Simulation summary

tetragonal (P42/nmc) ZrO2 with Y on 3.12% of the cation sites, Gd on 3.12% of the cation sites and compensating vacancies on 1.56% of the O sites, stress-free, one quasi-random Zr30YGdO63 cell by r²SCAN+rVV10 -> mean Bader charge of Y 2.26 e, mean Bader charge of Zr 2.69 e, mean Bader charge of Gd 2.22 e, mean Bader charge of O -1.35 e
Hf0.5Zr0.5O2 in the centrosymmetric orthorhombic Pbcn structure with yttrium substituting for 3.12% of the cations and hydrogen for 1.56% of the anions, stress-free, one quasi-random Zr16Hf15YO63H cell by r²SCAN+rVV10 -> mean Bader charge of Y 2.24 e, mean Bader charge of Hf 2.73 e, mean Bader charge of Zr 2.70 e, mean Bader charge of O -1.36 e, mean Bader charge of H -0.66 e